Computed values

Formula & Space group & Functional & Remark & Result \\
\hline
BaNbO6Ta & Cm & DFT-LDA & - & direction-averaged hole mass mh (harmonic mean) 1.174 mₑ; alloy formation enthalpy from the C2/m parent compounds BaTa2O6 and BaNb2O6 -0.242 meV/atom \\
Ruddlesden–Popper Ba3Hf2S7 & I4/mmm & GGA-PBEsol & - & direction-averaged hole mass mh (harmonic mean) 0.764 mₑ; G_Hill 34.84 GPa; isotropic Young's modulus in the Voigt–Reuss–Hill (VRH) scheme 89.22 GPa; C11 145.9 GPa; C12 28.17 GPa \\
ordered Mg0.5Zn0.5PbBr4 & C2/m & DFT-LDA & - & direction-averaged hole mass mh (harmonic mean) 0.654 mₑ; ω_max(Γ) of the simulation cell 252.8 cm^-1; alloy formation enthalpy from the P2/m parent compounds MgPbBr4 and ZnPbBr4 0.200 meV/atom \\
AlO6ScY2 & C2/m & r2SCAN meta-GGA & - & direction-averaged hole mass mh (harmonic mean) 1.084 mₑ; ω_max(Γ) of the simulation cell 739.1 cm^-1 \\
AsP2RbZn4 & P4/mmm & GGA-PBEsol & doubtful: the gap is so narrow that the bands may be inverted & direction-averaged hole mass mh (harmonic mean) 0.250 mₑ \\
Al5As3Ga2P4 & R3m & DFT-LDA & - & direction-averaged hole mass mh (harmonic mean) 0.254 mₑ \\
AgBaGeNaSe4 & I-4 & r2SCAN meta-GGA & - & direction-averaged hole mass mh (harmonic mean) 1.081 mₑ \\
Ga4N6ScY & P3m1 & WC & doubtful & direction-averaged hole mass mh (harmonic mean) 1.200 mₑ \\
ordered Ga0.25Al0.75Sb0.75As0.25 & R3m & LAK & - & direction-averaged hole mass mh (harmonic mean) 0.160 mₑ \\
Cs2P2Sn & Ibam & r2SCAN+SOC & - & direction-averaged hole mass mh (harmonic mean) 1.115 mₑ \\
CdIn2Se2Te2 & C2 & r2SCAN meta-GGA & - & direction-averaged hole mass mh (harmonic mean) 0.260 mₑ; ω_max(Γ) of the simulation cell 198.0 cm^-1 \\
BiBr3Cl3Li2Rb & P1 & r2SCAN+D4 & doubtful & direction-averaged hole mass mh (harmonic mean) 2.952 mₑ \\
ordered Sc0.25In0.5Al0.25N & P2/m & AM05 & - & direction-averaged hole mass mh (harmonic mean) 0.450 mₑ \\
AgAs2Ga3Se2 & P-4m2 & MS0 & - & direction-averaged hole mass mh (harmonic mean) 0.111 mₑ \\
ordered AlP0.25As0.75 & Amm2 & WC & - & direction-averaged hole mass mh (harmonic mean) 0.254 mₑ \\
GaTaO4 & I41md & DFT-LDA & - & direction-averaged hole mass mh (harmonic mean) 1.894 mₑ \\
Ag2BaTe2 & P-3m1 & MS2 & - & direction-averaged hole mass mh (harmonic mean) 0.208 mₑ \\
CaCdTe4Zn2 & R3m & DFT-LDA & - & direction-averaged hole mass mh (harmonic mean) 0.361 mₑ \\
BaBi2O2SrTe3 & Cm & GGA-PBEsol & doubtful & direction-averaged hole mass mh (harmonic mean) 0.286 mₑ \\
InAl3P2Sb2 & Cmm2 & DFT-LDA & - & direction-averaged hole mass mh (harmonic mean) 0.321 mₑ \\
Cs4H4S3Te & Cm & r2SCAN meta-GGA & doubtful & direction-averaged hole mass mh (harmonic mean) 1.695 mₑ \\
Pb3Se2Te2Zn & Amm2 & r2SCAN+rVV10 & - & direction-averaged hole mass mh (harmonic mean) 0.336 mₑ \\
Mg3Zn2S3Se2 & R3m & r2SCAN+D3(BJ)-ATM & - & direction-averaged hole mass mh (harmonic mean) 0.479 mₑ \\
Ba2O3Zn & Pnma & GGA-PBEsol & - & direction-averaged hole mass mh (harmonic mean) 1.413 mₑ; G_Hill 38.74 GPa; isotropic Young's modulus in the Voigt–Reuss–Hill (VRH) scheme 99.54 GPa; Poisson's ratio (Voigt–Reuss–Hill average) 0.285; speed of sound (longitudinal, polycrystalline) 4.468 km s⁻¹ \\